DFT results

When the C-polar (111) surface of zinc-blende SiC at −3% applied strain with CN at two-thirds of the sites and arsenic at the rest is calculated with HSE06, the ionization potential is 10.3 eV and the χ is 8.33 eV.
We ran VASP (HSE06) on ⅓ CH3 + ⅓ F + ⅓ H on Si(111) at +2% strain and found that its ionization potential is 5.06 eV and its χ is 4.03 eV.
When CN-terminated Si(111) at a strain of −2.3% is calculated with our DFT code (r²SCAN), the ionization potential is 8.95 eV and the χ is 8.46 eV.
When an equimolar H/OLi/SiH3 monolayer on the silicon face of cubic SiC(111) under a strain of −2.5% is calculated with our DFT code (r²SCAN), the ionization potential is 3.75 eV.
When Si(111) terminated with 2/3 ML CH3 and 1/3 ML SiH3 under −3% strain is calculated with HSE06, the ionization potential is 4.26 eV.
We ran HSE06 on ⅔ H + ⅓ OH on diamond (111) at −1.5% strain and found that its ionization potential is 4.35 eV and its χ is -0.991 eV.
We ran HSE06 on Si(111) with coverages θ_H = 2/3 and θ_I = 1/3 at strain ε = +0.7% and found that its ionization potential is 5.40 eV and its χ is 4.32 eV.